Simulation summary

Sc$_2$S in P6$_3$mc, neutral N at an interstitial site, supercell of 24 atoms
functional: HSE06
density of electronic states g(E) within roughly 0.4 eV on either side of the Fermi level: 0.580 states/eV per atom

Ti4Mo4C3N5 in P3m1, W substituting for Mo (site 2 of 4), 25% W
functional: r²SCAN+rVV10
density of electronic states g(E) within roughly 0.4 eV on either side of the Fermi level: 0.486 states/eV per atom

NiCuIn$_3$ in P3m1, Pb-for-In substitution (next to 3 Cu, 6 In and 2 Ni), substitution level 1/18
functional: HSE06
density of electronic states g(E) within roughly 0.4 eV on either side of the Fermi level: 0.224 states/eV per atom

Hf$_2$Zn in I4/mmm
functional: r2SCAN
density of electronic states g(E) within roughly 0.4 eV on either side of the Fermi level: 0.629 states/eV per atom

MoSi2-type Ti2Pd in I4/mmm, Mn substituting for Pd, 1 in 9
functional: r²SCAN+rVV10
density of electronic states g(E) within roughly 0.4 eV on either side of the Fermi level: 0.713 states/eV per atom

Cr3Si-type Mo$_3$Si, Pb-for-Mo substitution, substitution level 1/24
functional: LDA
remark: doubtful: the average over energy may be far from the value at the Fermi level itself, and can even change the other way
density of electronic states g(E) within roughly 0.4 eV on either side of the Fermi level: 0.550 states/eV per atom

Ca$_2$Pd$_3$Sn$_2$ in R3m, Na-for-Ca substitution (11-fold site), 25% Na doping
functional: HSE06
density of electronic states g(E) within roughly 0.4 eV on either side of the Fermi level: 0.392 states/eV per atom

IrSn in P$\bar{3}$m1, Ta-for-Sn substitution, substitution level 1/18
functional: r²SCAN+SOC
density of electronic states g(E) within roughly 0.4 eV on either side of the Fermi level: 0.463 states/eV per atom

Ag12AlSn3 in P4/mmm
functional: HISS+SOC
remark: doubtful
density of electronic states g(E) within roughly 0.4 eV on either side of the Fermi level: 0.227 states/eV per atom

Fe$_2$Co$_3$PtNi$_2$ in Cmmm
functional: r²SCAN+rVV10
density of electronic states g(E) within roughly 0.4 eV on either side of the Fermi level: 0.630 states/eV per atom
spin polarisation near the Fermi level: -56.05 %
largest local magnetic moment (spin contribution): 3.122 Bohr magnetons

Pd$_5$Al$_3$ in Pbam, Sn-for-Al substitution (8-fold site), substitution level 1/12
functional: PBEsol
density of electronic states g(E) within roughly 0.4 eV on either side of the Fermi level: 0.348 states/eV per atom

Ba4Au3Zn in Pmm2, neutral Au-on-Zn antisite, 32-atom cell
functional: PBEsol
density of electronic states g(E) within roughly 0.4 eV on either side of the Fermi level: 0.729 states/eV per atom

A15 V$_3$Au, Ta-for-Au substitution, substitution level 1/8
functional: r2SCAN
density of electronic states g(E) within roughly 0.4 eV on either side of the Fermi level: 1.232 states/eV per atom

Sr3NiAl3Ge2 in P-62m, Sn substituting for Al, 11.1% Sn
functional: PBEsol
density of electronic states g(E) within roughly 0.4 eV on either side of the Fermi level: 0.416 states/eV per atom

CoAl11 in P-3m1, Ga substituting for Co, 1 in 4
functional: HSE06
density of electronic states g(E) within roughly 0.4 eV on either side of the Fermi level: 0.356 states/eV per atom
spin polarisation near the Fermi level: 0.36 %
largest local magnetic moment (spin contribution): 1.386 Bohr magnetons

Ti$_3$Te in Pm$\bar{3}$n
functional: optB88-vdW
density of electronic states g(E) within roughly 0.4 eV on either side of the Fermi level: 1.400 states/eV per atom

Ti$_2$ZnSn in I4/mmm, Ta-for-Ti substitution, substitution level 1/18
functional: HSE06
density of electronic states g(E) within roughly 0.4 eV on either side of the Fermi level: 0.478 states/eV per atom

MnFeCo4Ni8 in Cm
functional: PBEsol
density of electronic states g(E) within roughly 0.4 eV on either side of the Fermi level: 1.288 states/eV per atom
spin polarisation near the Fermi level: -40.21 %
largest local magnetic moment (spin contribution): 2.062 Bohr magnetons
FeCo$_2$Ni$_4$–MnCo$_2$Ni$_4$ mixing energy (R3m endmembers as reference): 8.150 meV/atom

Zr$_3$NbC$_2$N$_2$ in P$\bar{6}$m2, W-for-Nb substitution, substitution level 1/4
functional: HISS
density of electronic states g(E) within roughly 0.4 eV on either side of the Fermi level: 0.244 states/eV per atom

SrHf$_2$N$_3$ in C2/m, Cl-for-N substitution (4-fold site), substitution level 1/15
functional: r²SCAN+SOC
density of electronic states g(E) within roughly 0.4 eV on either side of the Fermi level: 0.234 states/eV per atom

SrCu3Si2 in P63/mmc, Al substituting for Si, 1 in 12
functional: WC
density of electronic states g(E) within roughly 0.4 eV on either side of the Fermi level: 0.359 states/eV per atom

CrPd$_4$Au$_4$ in I4/mmm, neutral Cr-on-Pd antisite defect, supercell of 27 atoms
functional: r2SCAN
remark: not the ground state
density of electronic states g(E) within roughly 0.4 eV on either side of the Fermi level: 0.666 states/eV per atom
spin polarisation near the Fermi level: 43.59 %
total spin moment per cell: 15.99 Bohr magnetons
largest local magnetic moment (spin contribution): 3.712 Bohr magnetons

La$_5$YAs$_6$ in C2/m, neutral As vacancy defect (site 1 of 2), supercell of 36 atoms
functional: HSE06
density of electronic states g(E) within roughly 0.4 eV on either side of the Fermi level: 0.215 states/eV per atom

Sr2Ag3Zn4Sn in P-4m2, neutral Sr vacancy, 30-atom cell
functional: PBEsol
remark: doubtful: it relaxed to a cell whose proportions differ from the given one's by over 8%
density of electronic states g(E) within roughly 0.4 eV on either side of the Fermi level: 0.420 states/eV per atom